DFT results

Formula & Case & Method & Remark & Result \\
\hline
V_O in a TiN(001)-electrode stack of amorphous Ta2O5 & 5.1 Å from the electrode's outer plane at interface 1, in the amorphous Ta2O5, at a site bonded to 3 Ta, 8.6×10¹³ per cm² & LAK & one site in one model; the oxide holds a little charge at the Fermi level; another charge is nearly as low & stable charge state for EF at the electrode Fermi level 1 e \\
H_i in the Mo(110)/a-SiO2/Mo(110) stack with 1.8 excess O per nm² & 7.1 Å from the electrode's outer plane at interface 1, in the amorphous SiO2, 8.9×10¹³ per cm² & LAK & one site in one model & stable charge state for EF at the electrode Fermi level 0.00 e; defect-to-electrode electron transfer (Bader charge analysis) -0.03; Bader partial charge of H 0.64 e \\
O site occupied by N in a stack of amorphous HfO2 between two TaN(001) contacts with an extra 4.8 O per nm² & 9.0 Å from the electrode's outer plane at interface 1, in the amorphous HfO2, at a site bonded to 3 Hf, 8.0×10¹³ per cm² & LAK & one site in one model & stable charge state for EF at the electrode Fermi level -1 e; defect-to-electrode electron transfer (Bader charge analysis) -0.45; Bader partial charge of N -1.75 e \\
substitutional F on the O site in the TiN(001)/m-ZrO2(010)/TiN(001) MIM stack, O-rich by 5.5 per nm² & 7.3 Å from the electrode's outer plane at interface 1, in the monoclinic ZrO2, at a site bonded to 3 Zr, 9.2×10¹³ per cm² & LAK & one site in one model & stable charge state for EF at the electrode Fermi level 1 e; defect-to-electrode electron transfer (Bader charge analysis) 0.37; Bader partial charge of F -0.82 e \\
V_O in a Ti3AlC(001)/m-HfO2(001)/Ti3AlC(001) stack & 4.9 Å from the electrode's outer plane at interface 1, in the monoclinic HfO2, at a site bonded to 3 Hf, 7.5×10¹³ per cm² & HSE06 & one site in one model; includes a false magnetism of the electrode & stable charge state for EF at the electrode Fermi level 0.00 e; defect-to-electrode electron transfer (Bader charge analysis) 0.00; d_min(Hf–Hf) across the vacancy 3.23 Å \\
interstitial H in a stack of amorphous HfO2 between W(110) electrodes & 8.7 Å from the electrode's outer plane at interface 1, in the amorphous HfO2, 8.8×10¹³ per cm² & HSE06 & one site in one model & stable charge state for EF at the electrode Fermi level -1 e; defect-to-electrode electron transfer (Bader charge analysis) -0.32; shortest bond distance from the H atom, to a neighboring Hf 1.92 Å; Bader partial charge of H -0.56 e \\
O vacancy in a stack of amorphous Al2O3 sandwiched between W(110) electrodes, with an excess of 6.2 O per nm² & 7.5 Å from the electrode's outer plane at interface 1, in the amorphous Al2O3, at a site bonded to 3 Al, 8.8×10¹³ per cm² & HSE06 & one site in one model & stable charge state for EF at the electrode Fermi level 2 e; d_min(Al–Al) across the vacancy 3.32 Å \\
an O vacancy in a stack of monoclinic HfO2(010) between Mo(110) electrodes with 5.6 more O per nm² & 7.3 Å from the electrode's outer plane at interface 1, in the monoclinic HfO2, at a site bonded to 3 Hf, 9.4×10¹³ per cm² & LAK & one site in one model; another charge is nearly as low & stable charge state for EF at the electrode Fermi level 1 e; defect-to-electrode electron transfer (Bader charge analysis) 0.40 \\
La replacing Si in the W(110) / a-SiO2 / W(110) stack with 1.8 O atoms per nm² in excess & 9.5 Å from the electrode's outer plane at interface 1, in the amorphous SiO2, at a site bonded to 4 O, 8.8×10¹³ per cm² & HSE06 & one site in one model & stable charge state for EF at the electrode Fermi level -1 e; defect-to-electrode electron transfer (Bader charge analysis) -0.43; shortest bond distance from the La atom, to a neighboring O 2.21 Å; Bader partial charge of La 2.24 e \\
H substituting for O in a stack of amorphous Al2O3 sandwiched between Mo(110) electrodes, with 6.2 nm⁻² of excess O & 9.1 Å from the electrode's outer plane at interface 1, in the amorphous Al2O3, at a site bonded to 3 Al, 8.9×10¹³ per cm² & r2SCAN & one site in one model & stable charge state for EF at the electrode Fermi level 1 e; defect-to-electrode electron transfer (Bader charge analysis) 0.46; Bader partial charge of H -0.79 e; shortest bond distance from the H atom, to a neighboring Al 1.63 Å \\
vacant O site in a stack of non-crystalline Al2O3 between Pt(111) contacts & 9.0 Å from the electrode's outer plane at interface 2, in the amorphous Al2O3, at a site bonded to 3 Al, 9.9×10¹³ per cm² & r2SCAN & one site in one model; the charge is unsure & stable charge state for EF at the electrode Fermi level 2 e \\
interstitial oxygen in a stack of amorphous HfO2 sandwiched between Ru(0001) electrodes & 7.5 Å from the electrode's outer plane at interface 1, in the amorphous HfO2, 10.5×10¹³ per cm² & r2SCAN & one site in one model; includes another atom's leaving its site & stable charge state for EF at the electrode Fermi level -2 e; defect-to-electrode electron transfer (Bader charge analysis) -0.81; Bader partial charge of O -1.32 e; shortest bond distance from the O atom, to a neighboring Hf 2.01 Å \\